DFT results

compound, space group, case, functional, remark, result
TiCuAl6, Cmmm, "neutral antisite Cu on the Ti sublattice, calculated in a cell of 32 atoms", DFT-PBEsol, -, density of states within about 0.4 eV of the Fermi level 0.397 states/eV per atom
L12 NbRu3, Pm-3m, "Pb substituting for Nb, 1 in 8", DFT-r2SCAN, -, density of states within about 0.4 eV of the Fermi level 1.091 states/eV per atom
ZrPt6Zn5, C2/m, "neutral vacancy on the Pt sublattice (next to 4 Pt, 7 Zn and 1 Zr), calculated in a cell of 36 atoms", DFT-PBEsol, -, density of states within about 0.4 eV of the Fermi level 0.286 states/eV per atom
ordered W0.5Mo0.5Pt, P4/mmm, "neutral vacancy on the Mo sublattice, calculated in a cell of 32 atoms", DFT-r2SCAN, "doubtful: the average over energy may be far from the value at the Fermi level itself, and can even change the other way", density of states within about 0.4 eV of the Fermi level 0.707 states/eV per atom
CaYAgAl, F-43m, "neutral Al-on-Ag antisite, 32-atom cell", r2SCAN-L, -, density of states within about 0.4 eV of the Fermi level 0.522 states/eV per atom
YCo3Ir2, P6/mmm, -, DFT (LDA), -, density of states within about 0.4 eV of the Fermi level 1.657 states/eV per atom; spin polarisation near the Fermi level -34.34 %; largest spin moment on one atom 1.193 μB
SnSTe, Imma, -, r2SCAN+rVV10, -, density of states within about 0.4 eV of the Fermi level 0.205 states/eV per atom
MgPd6Ag5, C2/m, "neutral vacancy on the Ag sublattice (site 1 of 3), calculated in a cell of 36 atoms", r2SCAN+D3(BJ), -, density of states within about 0.4 eV of the Fermi level 0.424 states/eV per atom
PuPb2, I4_1/amd, "neutral interstitial Pb, calculated in a cell of 24 atoms", DFT-r2SCAN, -, density of states within about 0.4 eV of the Fermi level 1.159 states/eV per atom; spin polarisation near the Fermi level 56.02 %; net spin moment of the cell 43.7 μB; largest spin moment on one atom 5.334 μB
Ta7Ag, Im-3m, -, SCAN, -, density of states within about 0.4 eV of the Fermi level 0.960 states/eV per atom; energy of mixing from Ta and Ag in the Im-3m structure 106.0 meV/atom
PtBiSe, P2_13, "Sb substituting for Bi, substitution level 1/8", r2SCAN-L, -, density of states within about 0.4 eV of the Fermi level 0.425 states/eV per atom
Ti4WCo3, P4/mmm, -, DFT-r2SCAN, -, density of states within about 0.4 eV of the Fermi level 0.965 states/eV per atom